Scandium substituting for tungsten in Rh$_3$W (space group P6$_3$/mmc) (1 in 6) was studied in HSE06 hybrid DFT, where its density of electronic states g(E) within roughly 0.4 eV on either side of the Fermi level equals 0.518 states/eV per atom.
Nb_Ga in MAX-phase V2GaC (sublattice concentration 1/8) was studied in r2SCAN+SOC, where its density of electronic states g(E) within roughly 0.4 eV on either side of the Fermi level equals 0.537 states/eV per atom.
Within HSE06 hybrid DFT, chromium substituting for magnesium in spinel MgO$_4$V$_2$ (1 in 4) (remark: not the ground state) is found to have a density of electronic states g(E) within roughly 0.4 eV on either side of the Fermi level of 0.011 states/eV per atom, a total spin moment m$_s$ of the cell of 20 μB and a largest on-site spin moment of 3.161 μB.
Within HSE06 hybrid DFT, a neutral missing chlorine atom in Cl$_2$F$_2$Tc (space group Cmmm) (30-atom cell) is found to have a density of electronic states g(E) within roughly 0.4 eV on either side of the Fermi level of 0.347 states/eV per atom.
AgAl$_6$Sr (space group P4/mmm) was studied in HSE06 hybrid DFT, where its density of electronic states g(E) within roughly 0.4 eV on either side of the Fermi level equals 0.247 states/eV per atom.
Within r2SCAN meta-GGA, Ir7Rh (space group Fm-3m) is found to have a density of electronic states g(E) within roughly 0.4 eV on either side of the Fermi level of 0.951 states/eV per atom.
Within HSE06 hybrid DFT, Ba$_2$PPd$_6$Si (space group R$\bar{3}$m) is found to have a density of electronic states g(E) within roughly 0.4 eV on either side of the Fermi level of 0.309 states/eV per atom.
Within HSE06 hybrid DFT, Sn substituting for W (site 1 of 3) in W2N3 (space group Cm) (1 in 12) (remark: doubtful: the average over energy may be far from the value at the Fermi level itself, and can even change the other way) is found to have a density of electronic states g(E) within roughly 0.4 eV on either side of the Fermi level of 0.123 states/eV per atom.
Titanium substituting for copper in AsCu$_3$S$_4$ (space group P$\bar{4}$3m) (1 in 12) was studied in r2SCAN meta-GGA (remark: doubtful: the average over energy may be far from the value at the Fermi level itself, and can even change the other way), where its density of electronic states g(E) within roughly 0.4 eV on either side of the Fermi level equals 0.360 states/eV per atom.
Within DFT (PBEsol), Al substituting for Si (next to 1 Ir, 7 Nb and 1 Si) in Nb2IrSi2 (space group C2/m) (1 in 12) is found to have a density of electronic states g(E) within roughly 0.4 eV on either side of the Fermi level of 0.476 states/eV per atom.
HfPt$_3$Si$_4$Y$_2$ (space group P$\bar{4}$m2) was studied in HISS, where its density of electronic states g(E) within roughly 0.4 eV on either side of the Fermi level equals 0.234 states/eV per atom.
Arsenic substituting for antimony (3-fold site) in kagome potassium vanadium antimonide (1 in 15) was studied in DFT-LDA, where its density of electronic states g(E) within roughly 0.4 eV on either side of the Fermi level equals 0.612 states/eV per atom.
Within DFT (PBEsol), P substituting for C in LaCo3CuC (space group P6/mmm) (1 in 6) is found to have a density of electronic states g(E) within roughly 0.4 eV on either side of the Fermi level of 0.859 states/eV per atom.
Within HSE06 hybrid DFT, Pb substituting for Mo (next to 9 Mo, 2 Ta and 3 Ti) in Ti3TaMo8 (space group Immm) (1 in 24) is found to have a density of electronic states g(E) within roughly 0.4 eV on either side of the Fermi level of 0.550 states/eV per atom.
Within HISS, lead substituting for tungsten in Al$_{12}$W (space group Im$\bar{3}$) (1 in 4) is found to have a density of electronic states g(E) within roughly 0.4 eV on either side of the Fermi level of 0.236 states/eV per atom.
Within TASK, antimony substituting for tin in SnTi$_2$ (space group P6$_3$/mmc) (25% Sb) is found to have a density of electronic states g(E) within roughly 0.4 eV on either side of the Fermi level of 0.812 states/eV per atom.
Within TM, boron substituting for nitrogen (site 3 of 3) in HfN$_5$Sc$_4$ (space group Immm) (20% B) is found to have a density of electronic states g(E) within roughly 0.4 eV on either side of the Fermi level of 0.295 states/eV per atom.
Within SOGGA, a neutral zinc-on-strontium antisite defect in GaInSrZn$_2$ (space group I4mm) (25-atom cell) is found to have a density of electronic states g(E) within roughly 0.4 eV on either side of the Fermi level of 0.364 states/eV per atom.
Iron substituting for platinum in fluorite-type PtSn$_2$ (space group Fm$\bar{3}$m) (1 in 8) was studied in r2SCAN meta-GGA (remark: doubtful), where its density of electronic states g(E) within roughly 0.4 eV on either side of the Fermi level equals 0.307 states/eV per atom.
Within SCAN+rVV10, bismuth substituting for antimony in Sb$_2$SiY$_4$ (space group I$\bar{4}$2d) (1 in 8) is found to have a density of electronic states g(E) within roughly 0.4 eV on either side of the Fermi level of 0.762 states/eV per atom.
Within DFT (PBEsol), bromine substituting for tellurium in rock salt gallium telluride (1 in 27) (remark: doubtful) is found to have a density of electronic states g(E) within roughly 0.4 eV on either side of the Fermi level of 0.460 states/eV per atom.
A neutral missing iron atom (site 5 of 6) in Fe$_{13}$Ga$_9$ (space group C2/m) (44-atom cell) was studied in DFT (PBEsol), where its density of electronic states g(E) within roughly 0.4 eV on either side of the Fermi level equals 0.779 states/eV per atom, its spin polarization P close to the Fermi level equals -42.10 %, its total spin moment m$_s$ of the cell equals 49.78 μB and its largest on-site spin moment equals 2.276 μB.
Within HSE06 hybrid DFT, a neutral lanthanum-on-gallium antisite defect in GaIr$_3$La$_2$ (space group R$\bar{3}$m) (24-atom cell) is found to have a density of electronic states g(E) within roughly 0.4 eV on either side of the Fermi level of 0.449 states/eV per atom.
Within HSE06 hybrid DFT, indium substituting for gold in Ag$_3$AuBa$_2$Sn$_4$ (space group P$\bar{4}$m2) (1 in 4) is found to have a density of electronic states g(E) within roughly 0.4 eV on either side of the Fermi level of 0.394 states/eV per atom.
As substituting for Si in La2Ni2GeSi (space group P4mm) (1 in 4) was studied in rev-vdW-DF2, where its density of electronic states g(E) within roughly 0.4 eV on either side of the Fermi level equals 0.833 states/eV per atom.
Within r2SCAN meta-GGA, Au$_4$Ca$_5$In (space group P4/mmm) is found to have a density of electronic states g(E) within roughly 0.4 eV on either side of the Fermi level of 0.527 states/eV per atom.
Within r2SCAN+SOC, a neutral Th interstitial in ThPt4Ge12 (space group Im-3) (34-atom cell) is found to have a density of electronic states g(E) within roughly 0.4 eV on either side of the Fermi level of 0.341 states/eV per atom.
Within DFT (PBEsol), CuCrO$_4$ (copper(II) chromate) (space group C2/c) is found to have a density of electronic states g(E) within roughly 0.4 eV on either side of the Fermi level of 0.275 states/eV per atom.
Within HSEsol, a neutral Cu vacancy (next to 2 Au and 10 Cu) in AuCu5 (space group P-62m) (36-atom cell) is found to have a density of electronic states g(E) within roughly 0.4 eV on either side of the Fermi level of 0.232 states/eV per atom.
Within DFT (PBEsol), hafnium substituting for vanadium (site 1 of 4) in ordered Zr$_{0.25}$Ti$_{0.75}$V$_2$ (space group P3m1) (1 in 24) is found to have a density of electronic states g(E) within roughly 0.4 eV on either side of the Fermi level of 1.663 states/eV per atom.
Within r2SCAN meta-GGA, Ru2GeSi (space group Fm-3m) is found to have a density of electronic states g(E) within roughly 0.4 eV on either side of the Fermi level of 0.171 states/eV per atom.
Within rev-vdW-DF2, a neutral missing tellurium atom (site 3 of 3) in NbSe$_5$Te$_3$W$_3$ (space group Cm) (24-atom cell) is found to have a density of electronic states g(E) within roughly 0.4 eV on either side of the Fermi level of 0.394 states/eV per atom.